Calculations on Ba2CuO2F [R-3m] with r²SCAN+rVV10 yield a formation energy of -2.60 eV per atom.

Calculations on RbNaBa2P2 [P-4m2, No. 115] with MS-B86bl yield a formation energy of -0.71 eV per atom.

Calculations on IrNi2Ge4 [R-3m, No. 166] with GAM yield a formation energy of -0.11 eV per atom.

Calculations on Ga4AlBAs6 [P3m1, No. 156] with DFT-LDA yield a formation energy of -0.18 eV per atom.